Computed values

dication [InI(H2O)5]²⁺ in water, octahedral, S = 0; B3LYP-D4/C-PCM with no outer waters; r(In–I): 2.739 Å; minimum In–O(H2O) bond distance: 2.242 Å; greatest indium–oxygen bond length to an aqua ligand: 2.255 Å